Calculations on substitutional gallium on the aluminum site in ZrNiCuAl in F-43m, no. 216 (1 in 8) with optB88-vdW yield an average DOS within approximately ±0.4 eV of the Fermi level of 0.469 states/eV per atom.
Calculations on Mn substituting for Ni (6-fold site) in ScNi5 in P6/mmm (10% Mn) with DFT-LDA yield an average DOS within approximately ±0.4 eV of the Fermi level of 1.104 states/eV per atom, a spin polarisation in the vicinity of the Fermi level of -6.88 %, a net spin magnetization integrated over the cell of 3.543 μ_B and a largest local magnetic moment (spin contribution) of 2.347 μ_B.
Calculations on In3GaSb2Bi2 in C2 with DFT-LDA yield an average DOS within approximately ±0.4 eV of the Fermi level of 0.091 states/eV per atom.
Calculations on NbGeTe4 in Cmc2_1, no. 36 with r²SCAN yield an average DOS within approximately ±0.4 eV of the Fermi level of 0.410 states/eV per atom.
With r2SCAN+D3(BJ)-ATM, we obtain for a neutral Pd vacancy (site 2 of 3) in Ba2SrPd4Sn3 in P-4m2 (30-atom cell) an average DOS within approximately ±0.4 eV of the Fermi level of 0.584 states/eV per atom.
With HISS, we obtain for Sc5CNCl7 in P-1, no. 2 (far pair) an average DOS within approximately ±0.4 eV of the Fermi level of 0.168 states/eV per atom.
Calculations on Ti7CuAl6 in P2/m, no. 10 with r2SCAN+SOC yield an average DOS within approximately ±0.4 eV of the Fermi level of 0.857 states/eV per atom.
With HSE12s, we obtain for a neutral iron-on-zinc antisite defect in Ta4FeZn in P4/mcc, no. 124 (24-atom cell) an average DOS within approximately ±0.4 eV of the Fermi level of 0.753 states/eV per atom.
Calculations on a neutral scandium vacancy defect in CeScSb in I4/mmm, no. 139 (30-atom cell) with GGA-PBEsol yield an average DOS within approximately ±0.4 eV of the Fermi level of 3.669 states/eV per atom, a spin polarisation in the vicinity of the Fermi level of 53.01 %, a net spin magnetization integrated over the cell of 13.2 μ_B and a largest local magnetic moment (spin contribution) of 0.875 μ_B.
Calculations on substitutional indium on the titanium site in ordered Hf0.5Ti0.5SSe in P2/m, no. 10 (1 in 4) with r2SCAN+D3(BJ) yield an average DOS within approximately ±0.4 eV of the Fermi level of 0.251 states/eV per atom.
Calculations on Mg2Sc6C in Fm-3m, no. 225 with TM yield an average DOS within approximately ±0.4 eV of the Fermi level of 1.071 states/eV per atom.
With r²SCAN, we obtain for A7 antimony (remark: doubtful) an average DOS within approximately ±0.4 eV of the Fermi level of 0.170 states/eV per atom.
Calculations on substitutional calcium on the vanadium site in B2 VRu in Pm-3m, no. 221 (25% Ca) with TM yield an average DOS within approximately ±0.4 eV of the Fermi level of 0.975 states/eV per atom.
Calculations on a neutral La interstitial in MgLa2Rh4Si3 in P-4m2 (30-atom cell) with r2SCAN+rVV10 yield an average DOS within approximately ±0.4 eV of the Fermi level of 0.498 states/eV per atom.
With HSE, we obtain for Ti3Ta4NbC4 in P3m1, no. 156 an average DOS within approximately ±0.4 eV of the Fermi level of 0.448 states/eV per atom.
With OFR2, we obtain for a neutral oxygen vacancy defect (next to 1 Nb) in Sr2NbO4 in I4/mmm, no. 139 (35-atom cell) an average DOS within approximately ±0.4 eV of the Fermi level of 0.312 states/eV per atom.